A Ga atom (neighbours O at 1.82, 1.88 and 1.89 Å; H at 1.63 Å; nearest metal Zn at 3.16 Å; 1.63 Å from the defect) at an O vacancy holding one H (charge +1; as H on metal; the missing O was bonded to 2 Ga and 1 Zn; nearest metals Ga at 1.7 Å, Zn at 1.8 Å, Ga at 2.8 Å, Zn at 3.4 Å and Ga at 3.7 Å) in InGaZnO4 (amorphous, low density, 5.24 g/cm³) was studied in LAK on r²SCAN geometries (remark: such values missed their lab check; a learned potential made the glass; the structure isn't a minimum in HSE06; includes a lasting rearrangement of the glass), where its C_Q(⁷¹Ga) equals 9.6 MHz and its quadrupolar asymmetry parameter ηQ equals 0.79.